Simulation summary

Task: estimate the GGA-PBE result for Al2BaS4 (I-4).
Answer: density 2.82 g/cm³, energy above competing phases 60 meV/atom and cohesive energy 4.45 eV/atom

Task: estimate the r2SCAN+rVV10 result for CsMn2Be2As3 (Pmma).
Answer: largest atomic moment 3.89 μB, magnetisation 0.00 T and lead of parallel spins over the best other order -338 meV per magnetic atom

Task: estimate the r²SCAN result for CrB-type SrGe (Cmcm).
Answer: density 4.62 g/cm³, energy above competing phases -48 meV/atom, cohesive energy 3.56 eV/atom and states at Fermi level 0.26 per eV per atom

Q: What does r²SCAN give for AgNa4TeO6 (C2/m)?
A: The largest atomic moment is 0.36 μB, the magnetisation is 0.00 T and the lead of parallel spins over the best other order is -67 meV per magnetic atom.

Q: What does HSE give for Be3H4F2 (C2)?
A: The computed least direct gap is 7.84 eV, the density is 1.40 g/cm³ and the energy above competing phases is 49 meV/atom.

Q: What does G0W0@HSE06 give for LaSeO4Br (Pc) (start: HSE06)?
A: The least direct gap by G0W0 from HSE06 is 5.82 eV and the excess of the least direct gap over the band gap by G0W0 from HSE06 is 0.00 eV.

Q: What does PBEsol+DMFT at 600 K with a fixed double counting give for VO2(B) (double counting: fixed, kelvin: 600)?
A: The magnetic ions' share of the states at the poorer edge of the gap by DMFT, taken as 0 if there is no gap or a wide band sets it is 0.0 %.

Q: What does r²SCAN give for NaLaTiReO6 (P21)?
A: The volume is 12 Å³ per atom.

Task: estimate the GGA-PBE result for Bi2Cs3Br9 (P-3m1).
Answer: density 4.32 g/cm³, energy above competing phases -43 meV/atom and cohesive energy 2.67 eV/atom
In experiments on Bi2Cs3Br9 (P-3m1), the density is 4.65 g/cm³.

Task: estimate the r²SCAN result for Co8H (P-3m1).
Answer: volume 10 Å³ per atom

Q: What does optB86b-vdW give for Bi2O3 (Cmc21)?
A: The density is 8.38 g/cm³.
In experiments on Bi2O3 (α (bismite), P21/c), the density is 9.371 g/cm³ (298 K, X-ray density).

Q: What does r2SCAN+U give for clinopyroxene FeCaGe2O6?
A: The magnetic moment is 0.0 μB per atom.

Task: estimate the r²SCAN result for Tl2Te3 (Cc).
Answer: computed band gap 0.7 eV
Experimentally, Tl2Te3 (C2/c) has a band gap of 0.7 eV.

Task: estimate the r²SCAN result for AlB2-type VB2 (P6/mmm).
Answer: density 5.18 g/cm³, energy above competing phases -68 meV/atom, cohesive energy 6.46 eV/atom and states at Fermi level 0.39 per eV per atom
In experiments on VB2 (P6/mmm), the density is 5070 kg/m³ and the cohesive energy is 438.2 kcal/mol (derived from the formation enthalpy).

Task: estimate the r2SCAN+rVV10 result for NaPbSbTe3 (Cc).
Answer: volume 32 Å³ per atom

Q: What does r²SCAN give for TaBiO4 (P2_1)?
A: The magnetic moment is 0.0 μB per atom.